With r2SCAN, we obtain for pyrite-type N2Si (-1% uniaxial deformation along [111]) a lowest optical-branch frequency at the BZ center (negative for an imaginary mode) of 420.9 cm^-1, an orientationally averaged electronic relative permittivity εr,∞ of 5.182, a mean long-wavelength refractive index of 2.276 and a Δn (ne − no) of -0.013.
With PBEsol, we obtain for ZrFe2Si2 [I4/mmm] a lowest optical-branch frequency at the BZ center (negative for an imaginary mode) of 161.7 cm^-1.
Calculations on orthorhombic PtSi [Pnma] (+3% biaxial strain in the (100) plane, other dimensions held) with PBEsol yield a lowest optical-branch frequency at the BZ center (negative for an imaginary mode) of -30.30 cm^-1.
With PBEsol, we obtain for cubic RhW3 [Fm-3m, No. 225] a lowest optical-branch frequency at the BZ center (negative for an imaginary mode) of -45.77 cm^-1.
With SOGGA, we obtain for BSi2As [I-42d] (+1.5% biaxial strain in the (001) plane) a lowest optical-branch frequency at the BZ center (negative for an imaginary mode) of 139.7 cm^-1.
Calculations on tetragonal Fe2Nb5Ta [I4/mmm, No. 139] with PET-OMat-S (machine-learned potential) yield a lowest optical-branch frequency at the BZ center (negative for an imaginary mode) of 116.4 cm^-1.
With HSE06, we obtain for triclinic CuF6Ge [P-1, No. 2] (biaxially strained by -1% in the (001) plane) a lowest optical-branch frequency at the BZ center (negative for an imaginary mode) of 95.16 cm^-1.
Calculations on tetragonal AlGa2Sb3 [I-4m2, No. 119] with PBEsol yield a lowest optical-branch frequency at the BZ center (negative for an imaginary mode) of 49.34 cm^-1, a mean phonon thermal conductivity κph at a temperature of 300 K of 30.43 W/mK, a κph(300 K) perpendicular to the c axis of 31.94 W/mK and a Tr(κL)/3 at 300 K with zero isotopic mass variance of 31.08 W/mK.
Calculations on CdSnS2 [P4/mmm] (on the lattice of CdPbS2) with optB88-vdW yield a lowest optical-branch frequency at the BZ center (negative for an imaginary mode) of -47.90 cm^-1.
With PBEsol+D3, we obtain for cubic HgMg3Te4 [P-43m, No. 215] a lowest optical-branch frequency at the BZ center (negative for an imaginary mode) of 27.44 cm^-1.
Calculations on trigonal O6PbSiTe [P312, No. 149] with SevenNet-0 (machine-learned potential) yield a lowest optical-branch frequency at the BZ center (negative for an imaginary mode) of 75.87 cm^-1.
Calculations on tetragonal As2HfNiSr [I-4m2, No. 119] (constrained to the SrTiNiAs2 lattice) with PET-OMat-S (machine-learned potential) yield a lowest optical-branch frequency at the BZ center (negative for an imaginary mode) of 89.63 cm^-1.